Formula  Space group  Theory  Result
triclinic C16H10BrNO4  P-1  r²SCAN with spin–orbit coupling  spin splitting of the valence band 0.00 meV; spin-splitting coefficient α_VB 0.00 eV Å; spin splitting of the conduction band 0.00 meV; spin-splitting coefficient α for conduction electrons 0.00 eV Å
monoclinic C4H11GaN2S2  P21/c  r²SCAN with spin–orbit coupling  spin splitting of the valence band 0.00 meV; spin-splitting coefficient α_VB 0.00 eV Å; spin splitting of the conduction band 0.00 meV; spin-splitting coefficient α for conduction electrons 0.00 eV Å
rhombohedral ordered Rb0.5K0.5SnBr3  R3  r²SCAN with spin–orbit coupling  spin splitting of the valence band 29 meV; spin-splitting coefficient α_VB 0.46 eV Å; spin splitting of the conduction band 160 meV; spin-splitting coefficient α for conduction electrons 1.1 eV Å
rhombohedral MgGa2O4 (magnesium gallate)  R3m  r²SCAN with spin–orbit coupling  spin splitting of the valence band 0.00 meV; spin splitting of the conduction band 0.00 meV
rhombohedral Ca2PbUS6  R3  r²SCAN with spin–orbit coupling  spin splitting of the valence band 12 meV; spin-splitting coefficient α_VB 0.30 eV Å; spin splitting of the conduction band 56 meV; spin-splitting coefficient α for conduction electrons 0.25 eV Å
monoclinic C12H15N7O2  P21/m  r²SCAN with spin–orbit coupling  spin splitting of the valence band 0.00 meV; spin-splitting coefficient α_VB 0.00 eV Å; spin splitting of the conduction band 0.00 meV; spin-splitting coefficient α for conduction electrons 0.00 eV Å
SrBePF  P4/nmm  r²SCAN with spin–orbit coupling  spin splitting of the valence band 0.00 meV; spin-splitting coefficient α_VB 0.00 eV Å; spin splitting of the conduction band 0.00 meV; spin-splitting coefficient α for conduction electrons 0.00 eV Å
orthorhombic LiCdPaS4  Imma  r²SCAN with spin–orbit coupling  spin splitting of the valence band 0.00 meV; spin-splitting coefficient α_VB 0.00 eV Å; spin splitting of the conduction band 0.00 meV; spin-splitting coefficient α for conduction electrons 0.00 eV Å